{"compound": "Fe₇Nb₄Ge₆", "space_group": "#229", "method": "DFT-PBEsol", "magnetic moment per atom [μB per atom]": 0.15}